Computed values

HSE06 gives MgYZn2Ga [I-4m2] (remark: without LO-TO splitting) an ω_max(Γ) of 268 cm-1.
PET-MAD-S 1.6 (machine-learned potential) gives HfMg2Rh4Zr [P4/mmm] a single-crystal elastic constant C44 of 78.46 GPa, a polycrystalline Poisson's ratio ν (Hill average) of 0.307, an isotropic aggregate VP of 5.135 km s⁻¹, a polycrystalline transverse sound velocity of 2.709 km s⁻¹ and a Debye temperature from elastic constants of 358.6 K.
TASK predicts that Fe3GeRh4 [P4/mmm] (under an applied pressure of 8 GPa) has a D(E) averaged from about 0.2 eV below to about 0.2 eV above EF of 0.547 states/eV per atom, a spin polarization near the Fermi level of -62.24 % and a maximum site-projected spin moment of 3.550 Bohr magnetons.
GW (G0W0 from HSE06) gives InPS3Se [P1] (-3% uniaxial deformation along [001]) a calculated band gap of 3.71 eV.